DFT results

Crystal & Case & Method & Remark & Result \\
\hline
bare tungsten(110) & (cyclopentadienyl)tris(dimethylamido)hafnium adsorbed on a full inhibitor layer of butyltrihydroxysilane (bound by Si(nBu)(OH)3 → SiC4H11O3* + ½ H2; 5.4 per nm²), less one molecule per cell,, cell footprint 1.48 nm² & transition-state theory on optB88-vdW//r2SCAN+rVV10 & not checked against measurements; the reference layer relaxed to a lower form; with estimated vibrations & Arrhenius E$_{a}$ for molecular desorption at 250 °C 0.86 eV; decadic logarithm of the molecular desorption rate constant in s⁻¹ at 150 °C 8.8; decadic logarithm of the molecular desorption rate constant in s⁻¹ at 250 °C 10.8; decadic logarithm of the molecular desorption rate constant in s⁻¹ at 350 °C 12.1 \\
TiN (100), bare & reaction Ru(tmm)(CO)3 → Ru(tmm)(CO)2* + CO* (Ru(tmm)(CO)3 = tricarbonyl(trimethylenemethane)ruthenium) at a full inhibitor layer of 1,3-dimethylimidazol-2-ylidene (bound by IMe → C5H7N2* + ½ H2; 3.4 per nm²), less one molecule per cell,, cell footprint 1.78 nm² & rev-vdW-DF2//r2SCAN+rVV10 & not checked against measurements; a higher saddle may lie on the way; an unconfirmed saddle; its electronic state is in doubt & apparent activation energy relative to the separated reactants 0.92 eV; surface reaction barrier starting from the adsorbed state 1.47 eV; inhibitor-induced shift in transition-state energy (inhibited minus uninhibited surface, each at its best site) 1.22 eV \\
bare copper(111) & (cyclopentadienyl)trimethoxohafnium adsorbed on a full inhibitor layer of acetylacetone (enol) (bound by Hacac → C5H7O2* + ½ H2; 2.7 per nm²), cell footprint 1.48 nm² & r2SCAN+rVV10 & not checked against measurements; the inhibitors move aside, over an unknown barrier & molecular ΔE$_{ads}$ (negative for binding) -0.64 eV \\
amorphous SiO$_{2}$ film surface with an areal OH density of 4.1/nm² & reaction [C7H5O2]* + Ru(tmm)(CO)3 → [C7H5O2]Ru(tmm)(CO)2* + CO (Ru(tmm)(CO)3 = tricarbonyl(trimethylenemethane)ruthenium) at a full inhibitor layer of benzoic acid (bound by PhCOOH + OH* → C7H5O2* + H2O; 3.4 per nm²), at a gas pressure of 10 Pa, in a 1.45 nm² simulation cell & transition-state theory on rev-vdW-DF2//r2SCAN+rVV10 & not checked against measurements; one patch of a glass that a learned potential made; the slab has a lower form; with estimated vibrations & base-10 logarithm of the per-site net rate in s⁻¹ at 150 °C, assuming no competing reactions -20.1; base-10 logarithm of the per-site net rate in s⁻¹ at 250 °C, assuming no competing reactions -16.6; base-10 logarithm of the per-site net rate in s⁻¹ at 350 °C, assuming no competing reactions -14.2 \\
Cu2O(100) with 5.6 bridging OH per nm² (a model of copper's native oxide), carrying the product of O-H* + Ru(EtCp)(dmpd) → O-Ru(EtCp)* + Hdmpd & reaction Ru(EtCp)* + H2 → RuH* + EtCpH, cell footprint 1.43 nm² & rev-vdW-DF2//r2SCAN+rVV10 & not checked against measurements; the precursor's own reaction is doubtful & reaction energy with the products still adsorbed, referenced to the separated reactants 0.03 eV; overall energy change of reaction from isolated reactants to isolated products 2.68 eV; energy cost of desorbing the volatile by-product 2.65 eV \\
bare cobalt(0001) & reaction [C6H5N]H* + CoCp(CO)2 → [C6H5N]Co(CO)2* + CpH (CoCp(CO)2 = dicarbonyl(cyclopentadienyl)cobalt) at a full inhibitor layer of aniline (bound by aniline → C6H6N* + ½ H2; 2.0 per nm²), less one molecule per cell,, cell footprint 1.47 nm² & rev-vdW-DF2//r2SCAN+rVV10 & not checked against measurements; a structure isn't fully relaxed; other bonds change too & overall energy change of reaction from isolated reactants to isolated products -0.79 eV \\
Si$_{0.5}$Ge$_{0.5}$(100) with OH on each dimer's Si and H on its Ge, on alternate sides of the row & reaction O-[C3H9Si]* + Hf(NMe2)4 → O-Hf(NMe2)3* + [C3H9Si]NMe2 (Hf(NMe2)4 = tetrakis(dimethylamido)hafnium) at a full inhibitor layer of (dimethylamino)trimethylsilane (bound by SiMe3(NMe2) + H* → SiC3H9* + C2H7N; 3.3 per nm²), at a gas pressure of 10 Pa, in a 1.22 nm² simulation cell & transition-state theory on ωB97M-V//r2SCAN+rVV10 & not checked against measurements; from a constrained structure, not a true saddle; one random arrangement of the alloy; the final products' energy is unknown; with estimated vibrations & base-10 logarithm of the per-site net rate in s⁻¹ at 150 °C, assuming no competing reactions -35.3; base-10 logarithm of the per-site net rate in s⁻¹ at 250 °C, assuming no competing reactions -29.8; base-10 logarithm of the per-site net rate in s⁻¹ at 350 °C, assuming no competing reactions -26.0 \\
amorphous Si$_{3}$N$_{4}$ with 4.3 NH$_{2}$ and 4.3 NH per 100 Å² of surface & reaction Mo(CO)6 → Mo(CO)5* + CO at a full inhibitor layer of octylphosphonic acid (bound by OctPO3H2 + NH2* → PC8H18O3* + NH3; 4.3 per nm²), less one molecule per cell,, at a gas pressure of 10 Pa, in a 1.16 nm² simulation cell & transition-state theory on ωB97M-V//r2SCAN+rVV10 & not checked against measurements; a structure isn't fully relaxed; from a constrained structure, not a true saddle; its edge-sharing tetrahedra may be unusually reactive; one patch of a glass that a learned potential made; the reference layer relaxed to a lower form; the slab has a lower form; with estimated vibrations & log10(k/s⁻¹) from the adsorbed state at 250 °C -45.4 \\
amorphous Al$_{2}$O$_{3}$ film surface with an areal OH density of 7.2/nm² & reaction Ru(acac)2(CO)2 → Ru(acac)2(CO)* + CO (Ru(acac)2(CO)2 = bis(acetylacetonato)dicarbonylruthenium), at a gas pressure of 10 Pa, in a 2.22 nm² simulation cell & transition-state theory on ωB97M-V//r2SCAN+rVV10 & r2SCAN+rVV10 missed its lab check on sticking probabilities; a higher saddle may lie on the way; an unconfirmed saddle; an upper limit; one patch of a glass that a learned potential made; the slab has a lower form; with estimated vibrations & log10(k/s⁻¹) from the adsorbed state at 250 °C -0.4 \\
bare molybdenum(110) versus amorphous Ta$_{2}$O$_{5}$, OH coverage 4.7 nm⁻² & initial uptake of dicarbonyl(methylcyclopentadienyl)(nitrosyl)molybdenum with no inhibitor, P$_{prec}$ = 10 Pa & transition-state theory on rev-vdW-DF2//r2SCAN+rVV10 (no better than guessing on published processes) & this method missed its lab check on sticking probabilities; first steps on ideal surfaces, not a film's selectivity; one patch of a glass that a learned potential made; the slab has a lower form; this approach missed its lab check on selectivity; uptake on Mo(110) may be too high; uptake on Ta2O5 may be too high & log10(R_Mo(110)/R_Ta$_{2}$O$_{5}$) for uptake at 150 °C 6.8; log10(R_Mo(110)/R_Ta$_{2}$O$_{5}$) for uptake at 250 °C 6.6; log10(R_Mo(110)/R_Ta$_{2}$O$_{5}$) for uptake at 350 °C 6.5 \\
amorphous MoO$_{3}$ surface bearing 4.1 OH groups per square nanometer, a model of the native oxide on Mo metal & H2 adsorbed on a full inhibitor layer of butylphosphonic acid (bound by BuPO3H2 + OH* → PC4H10O3* + H2O; 3.4 per nm²), cell footprint 1.46 nm² & rev-vdW-DF2//r2SCAN+rVV10 & r2SCAN+rVV10 missed its lab check on layers' densities and losses; one patch of a glass that a learned potential made; the reference surface relaxed to a lower form & molecular ΔE$_{ads}$ (negative for binding) -0.08 eV \\
amorphous InGaZnO$_{4}$ film surface with an areal OH density of 6.9/nm² & reaction Ru(tmm)(CO)3 → Ru(tmm)(CO)2* + CO (Ru(tmm)(CO)3 = tricarbonyl(trimethylenemethane)ruthenium) at a full inhibitor layer of aniline (bound by aniline + OH* → C6H6N* + H2O; 4.3 per nm²), at a gas pressure of 10 Pa, in a 1.16 nm² simulation cell & transition-state theory on rev-vdW-DF2//r2SCAN+rVV10 & not checked against measurements; from a constrained structure, not a true saddle; one patch of a glass that a learned potential made; the final products' energy is unknown; the slab has a lower form; with estimated vibrations & base-10 logarithm of the per-site net rate in s⁻¹ at 150 °C, assuming no competing reactions -50.3; base-10 logarithm of the per-site net rate in s⁻¹ at 250 °C, assuming no competing reactions -40.8; base-10 logarithm of the per-site net rate in s⁻¹ at 350 °C, assuming no competing reactions -34.3 \\